We ran rev-vdW-DF2//r2SCAN+rVV10 on the reaction As2(g) → As2* (adsorption of a growth species) on clean (110) face of AlSb (surface cell area 1.61 nm²) (remark: not checked against measurements) and found that its reaction energy for adsorption (negative if exothermic) is -1.45 eV.

When one N2 molecule on free-standing monolayer 1H-MoS2 with a vacancy of one Mo and three of its S neighbours (cut from the upper face) is calculated with r2SCAN+rVV10 (remark: r2SCAN+rVV10 missed its lab check on the few such cases measured; the defect has reconstructed, with an atom moved to another site), the adsorption energy E_ads (upper-face physisorbed state, negative if bound) is -0.143 eV.

We ran RPBE on rescaled rev-vdW-DF2 geometries on F* on Ni/Si-terminated NiSi(010) (b < a < c setting, F coverage 1.7 nm⁻², lowest-energy site) (remark: the same calculation in rev-vdW-DF2 missed its lab check on pure metals) and found that its binding energy of F with respect to gaseous HF less half a H2 molecule, negative if exothermic is -1.38 eV.

When atomic S on the Mo/Si-terminated tetragonal MoSi2(110) surface (1.9 sulfur atoms per square nanometre, energetically most favourable site) is calculated with RPBE on rescaled rev-vdW-DF2 geometries (remark: the same calculation in rev-vdW-DF2 missed its lab check on pure metals), the reaction energy for H2S(g) → S(ads) + H2(g) (negative if exothermic) is -1.62 eV.

When atomic Cl on the Cu(100) surface (1.7 Cl atoms/nm², most stable site) is calculated with BEEF-vdW on rescaled rev-vdW-DF2 geometries (remark: the same calculation in rev-vdW-DF2 missed its lab check on pure metals), the binding energy of Cl with respect to gaseous HCl less half a H2 molecule, negative if exothermic is -1.08 eV.